Simulation summary

beta-GaSe in P6_3/mmc, hexagonal, +2% (10-10) biaxial strain, out-of-plane dimension fixed by rVV10 -> energy relative to the unstrained cell 4.363 meV/atom, mean in-plane stress, positive in tension 1.273 GPa
ordered InAs0.5P0.25Sb0.25 in I-4, tetragonal, +2% (001) biaxial strain, out-of-plane dimension fixed by HSE06 hybrid DFT -> energy relative to the unstrained cell 8.927 meV/atom, mean in-plane stress, positive in tension 2.554 GPa